DFT results

## FeTaF₆ (space group No. 225), -2% uniaxial strain along [001]
PBEsol+SOC results
density of states within about 0.2 eV of the Fermi level: 0.582 states/eV per atom
largest spin moment on one atom: 3.423 μB
largest orbital moment on one atom, in size: 0.159 μB

## IrAl₅ (space group No. 47), +2.4% biaxial strain in the (010) plane
r2SCAN results
remark: without LO-TO splitting
highest zone-center phonon: 394 cm-1

## Ga4AlAs3N2 (space group C2), at 4 GPa
PET-OMAD-S (machine-learned potential) results
lowest optical phonon at the zone centre (negative if imaginary): 103.0 cm⁻¹

## wolframite-type InVO₄ (space group No. 13)
DD-RSH-CAM results
calculated smallest direct gap: 3.981 eV

## Sc4In2YN7 (space group R3m)
r²SCAN+D3(BJ)-ATM results
calculated band gap: 1.12 eV

## GaAlPBi (space group No. 25), on the lattice of GaAlPSb
r2SCAN results
mean distance to the nearest neighbour: 2.459 Å
mean distance from the Bi site to its 4 nearest neighbours: 2.637 Å

## PdIn₂ (space group No. 225)
TM results
calculated band gap: 0.00 eV

## InNiSb (space group No. 216)
vdW-DF3-opt2 results
volume: 20.3 Å³/atom